Simulation summary

| Compound | Space group | Theory | Result |
|---|---|---|---|
| Fe$_{3}$AsO$_{6}$ | P1, #1 | r²SCAN | volume per atom 10 Å³/atom |
| NaTlF4 | I41/amd | r²SCAN | total magnetic moment per atom 0.0 Bohr magnetons per atom |